Calculated properties

| Compound | Symmetry | Theory | Bulk elastic modulus [GPa] |
|---|---|---|---|
| hexagonal AgGdIn | P-62m | r²SCAN | 75 |
| hexagonal N2TaV | P6_3/mmc | r²SCAN | 302 |
| monoclinic SbSeTeTl | P2_1/c | r²SCAN | 18 |
| triclinic F5NaTi | P-1 | r²SCAN+rVV10 | 22 |